formula; system; method; remark; average static permittivity ⟨εs⟩; static dielectric constant perpendicular to the film; static dielectric constant ε0 in the a direction; b-axis static k value; static k value in the c direction
rutile phase of TiO2; (101) film at -2% biaxial strain, space group P21/c, the ideal rutile cell's axes, single domain at 0 K and fixed strain; DFT-LDA; "the same calculation in r2SCAN+rVV10 missed its lab check; functionals disagree over twofold along one direction; undoped rutile TiO2 comes out much too soft"; 172; 243; 165; 139; 211